Calculated properties

At the DFT (LDA) level, P_C (site 6 of 6) in GeSi3C3Sn (P1) (on 1 of 12 sublattice sites) (remark: doubtful: it includes the strain energy of another functional's geometry) shows a substitution energy of -0.1 eV.
At the r²SCAN+D3(BJ)-ATM level, Bi_Se in ZnMgSeTe (R3m) (on 1 of 16 sublattice sites) shows a substitution energy of 3.7 eV.